DFT results

## a free-standing (011) film of 8 cation layers cut from polar orthorhombic (Pca21) HfO2, polar axis c, with 1 H2O taken up on each face and 1 × (H⁺ taken off on the positive face and H⁺ added on the negative face) per 37 Å² cell
r²SCAN+rVV10 results
remark: not checked against measurements; the bare film is only metastable; sensitive to the arrangement of H
ionisation energy minus that of the adsorbate-free film (taken from the bulk valence band edge, mean of both sides): 0.97 eV